DFT results

GaAs by DD-r2SCANH with spin-orbit coupling -> calculated electronic band gap 1.26 eV [experiment: band gap = 1.35 eV (direct)]